Computed values

## Zn2Ni9Nb [P4/mmm, No. 123]
GGA-PBE results
remark: doubtful: it includes the strain energy of another functional's geometry
E_f: -0.2 eV/atom